First-principles data

C6H8O4 [P1], (010) biaxial strain, ε = +1.2%
functional: SCAN+rVV10
remark: doubtful
electron band mass: 2.72 m_e

Sc2O2Se [P-3m1]
functional: HSEsol
electron band mass: 0.68 m_e

SnTe4Y2 [P1], atomic ordering with P1 symmetry
functional: DFT-PBEsol
electron band mass: 0.59 m_e

RbNaGeF6 [P312]
functional: DFT-PBEsol
electron band mass: 0.67 m_e

GeLa4O10Zr [Amm2]
functional: rSCAN
electron band mass: 0.65 m_e

O6PbSb2 [Pmma]
functional: DFT-r2SCAN
electron band mass: 0.80 m_e

C7H8N2O2 [Cc]
functional: r²SCAN+D3(BJ)
remark: doubtful
electron band mass: 2.69 m_e

C9H5N [P-1]
functional: r²SCAN+rVV10
remark: doubtful
electron band mass: 2.05 m_e

La2GeBr2 [P-3m1], +3.38% shear strain between [1-100] and [11-20]
functional: HSE06+D3
remark: doubtful
electron band mass: 0.31 m_e

Cd3Mg3S2Se4 [P3m1], -3% uniaxial strain along [11-20], other dimensions held
functional: DFT-HSE06
electron band mass: 0.19 m_e

CSe [Pnma], under 1 GPa pressure
functional: r²SCAN+D3(BJ)
electron band mass: 0.90 m_e

O8PSbSrZr [Cm]
functional: DFT-HSE06
electron band mass: 0.82 m_e

Ag2CuO4P [P1], +1.6% [001] uniaxial strain, lateral dimensions fixed
functional: DFT-PBEsol
electron band mass: 1.05 m_e

Mg3O8Si2Sn [C2/m], (100) biaxial strain, ε = +2%
functional: DFT-r2SCAN
electron band mass: 2.51 m_e

AlCrO6Y2 [P4/mmm]
functional: mTASK
remark: not the ground state
electron band mass: 0.59 m_e

CsTiSe2 [C2/c]
functional: DFT-PBEsol
remark: doubtful: the gap is so narrow that the bands may be inverted
electron band mass: 1.64 m_e